Simulation summary

formula & case & method & result \\
\hline
low quartz (SiO2) & Mg_Si-S_O, charge +2, atom: Mg with 4 O at 1.88 to 2.10 Å and 1 Si at 2.62 Å, part of the defect & r²SCAN & ground-state Bader charge of Mg 1.70 e \\
clean (100) surface of MgO & surface Mg atom (bonded to H and 5 O; level with the adsorbate-free surface's top heavy atom; one of 2 alike) beside intact adsorbed SiH3(NiPr2), coverage 0.71 per nm² & r2SCAN on r2SCAN+rVV10 geometries & Bader charge on Mg in the ground state 1.67 e; final-state Bader charge of Mg, including the core-hole charge 2.25 e \\